compound; space group; system; measured; functional; result
CdHgS2 (cadmium mercury sulfide); R3m; uniaxial [11-20] strain of +1%; -; WC; lowest ω_opt(Γ) (< 0 if imaginary) 30.78 cm^-1
tungsten mononitride (WN); P63/mmc; -; WN (hexagonal, P-6m2): density 15940 kg/m³; PBEsol; "lattice parameter along the a axis 2.826 Å; unit-cell parameter c 5.764 Å; density 16.48 g/cc; mean nearest-neighbor separation 2.177 Å"